DFT results

wurtzite gallium(III) nitride, B(Ga)–Be(i) complex, charge +1, spin 1/2, about Cs symmetry, nucleus: Ga with 4 N at 1.93 to 1.95 Å, 4.81 Å from the atom with the most spin, mean of 2 alike / DD-PBE0 on HSE06 geometries (remark: this charge is never the stable one; the isotropic part lacks core polarization) / ⁶⁹Ga isotropic hyperfine coupling 48.7 MHz / ⁶⁹Ga anisotropic hyperfine parameter b (A∥ = a + 2b) 2.18 MHz
beta-gallium(III) oxide, Mo(Ga) defect, charge +1, spin 1, on the Ga site with 6 O at a mean 2.00 Å, about C1 symmetry, nucleus: Ga with 6 O at 1.92 to 2.08 Å, 3.09 Å from the atom with the most spin / DD-PBE0 on HSE06 geometries (remark: the isotropic part lacks core polarization) / ⁶⁹Ga isotropic hyperfine coupling 72.7 MHz / ⁶⁹Ga anisotropic hyperfine parameter b (A∥ = a + 2b) 1.63 MHz
zinc-blende gallium(III) arsenide in F-43m, #216, Ga(As)–Te(As) complex, charge 0, spin 1/2, about Cs symmetry, nucleus: Ga with 1 Ga at 2.39 Å, 2 As at 2.44 Å and 1 Te at 2.77 Å, 2.39 Å from the atom with the most spin / DFT-HSE06 (remark: the isotropic part lacks core polarization) / ⁶⁹Ga isotropic hyperfine coupling 220 MHz / ⁶⁹Ga anisotropic hyperfine parameter b (A∥ = a + 2b) 13.3 MHz
baddeleyite (zirconium dioxide), Cl(O)–Ga(Zr) complex, charge +1, spin 1/2, on the O site with 3 Zr at a mean 2.09 Å, about C1 symmetry, nucleus: Ga with 4 O at 1.89 to 2.07 Å and 1 Cl at 2.34 Å, part of the defect, 2.57 Å from the atom with the most spin / DD-PBE0 on HSE06 geometries (remark: this charge is never the stable one; the isotropic part lacks core polarization) / ⁶⁹Ga isotropic hyperfine coupling -26.9 MHz / ⁶⁹Ga anisotropic hyperfine parameter b (A∥ = a + 2b) 0.70 MHz